DFT results

Calculations on HfZrZnN (Cmcm) with DFT-PBEsol yield a ratio of the highest to the lowest resistivity by direction of 3.24, a phonon-limited resistivity at 300 K along the best direction of 39.04 μΩ cm, a resistivity at 300 K of a square wire 8 nm wide of 47.3 μΩ cm, a Drude lifetime of the electrons at 300 K of 7.9 fs, a plasma energy in PBEsol of 3.29 eV and a phonon-limited resistivity at 77 K by Ziman's formula of 9.41 μΩ cm. Calculations on PtGaO2 (R-3m) with r2SCAN+rVV10 yield a volume of 11 Å³/atom. With DFT-PBE, we obtain for ScCuSn (P63mc) a formation energy of -0.5 eV/atom. Calculations on cubic Rb<sub>2</sub>NaInI<sub>6</sub> (Fm-3m, #225) with r2SCAN+rVV10 yield a net magnetic moment of 0.0 μB/atom. Calculations on trigonal thallium phosphide (TlP) (P3<sub>1</sub>21, #152) with DFT-r2SCAN yield a density of 6.96 g/cm³, an energy above competing phases of 183 meV/atom, a cohesive energy of 2.60 eV/atom and a states at Fermi level of 0.30 per eV per atom. Calculations on tetragonal BaRh<sub>2</sub>B<sub>2</sub> (I4/mmm, #139) with DFT-PBEsol yield a phonon-limited resistivity at 300 K of 23 μΩ cm. Calculations on orthorhombic RaSrHf<sub>2</sub>O<sub>6</sub> (Cmcm, #63) with G₀W₀@r2SCAN yield a least direct gap by G0W0 from r2SCAN of 5.95 eV and an excess of the least direct gap over the band gap by G0W0 from r2SCAN of 0.00 eV. With DFT-r2SCAN, we obtain for Pb2Sm2O7 (Fd-3m) a shear modulus of 77 GPa and a Young's modulus of 198 GPa. Calculations on rhombohedral lanthanum yttrium sulfide (LaYS<sub>3</sub>) (R3c, #161) with DFT-r2SCAN yield a net magnetic moment of 0.0 μB/atom. Calculations on trigonal Ca<sub>3</sub>SiBr (P3m1, #156) with DFT-r2SCAN yield a formation energy of -0.8 eV/atom. With DFT-HSE06, we obtain for CaCd2Sb2 (P-3m1) a calculated least direct gap of 0.87 eV. Calculations on rhombohedral cesium tin fluoride (CsSnF<sub>3</sub>) (R3c, #161) with rev-vdW-DF2 yield a net magnetic moment of 0.0 μB/atom. With DFT-PBEsol, we obtain for ScNi2In (Fm-3m) a density of 7.79 g/cm³ and a states at Fermi level of 0.60 per eV per atom. Calculations on hexagonal Ca<sub>3</sub>NiPt<sub>2</sub>Cd<sub>3</sub> (P-62m, #189) with DFT-r2SCAN yield a formation energy of -0.6 eV/atom. With the Bethe-Salpeter equation (on r2SCAN's bands), we obtain for monoclinic K<sub>3</sub>TaO<sub>4</sub> (C2/m, #12) (gap: G0W0) a binding energy of the lowest singlet exciton by the Bethe-Salpeter equation of 1.325 eV, a separation of the lowest singlet from the first that isn't dark of 115 meV and a height of the lowest singlet exciton above the lowest triplet of 472.2 meV. With DFT-HSE06, we obtain for tetragonal LaBiO<sub>2</sub>Te (I4<sub>1</sub>/amd, #141) a calculated band gap of 1.6 eV.